With PBE0-D3(BJ), we obtain for gaseous CdEt a dipole moment of 0.56 D, a HOMO energy of -4.88 eV, a theoretical HOMO-LUMO gap of 2.74 eV, a zero-point energy of 165.1 kJ/mol, a standard entropy at 298 K of 310 J/(mol K) and a harmonic wavenumber of the strongest infrared band of 1089 cm-1. With B3LYP-D4/C-PCM with no outer waters, we obtain for [Pd(C2H3N3)(OH)(H2O)2]+ in aqueous media (square planar, singlet, ligand bound by 1 ring N, protonated at ring N; ligand, in any protonation state: 1,2,4-triazole) a highest harmonic wavenumber of 3788 cm-1.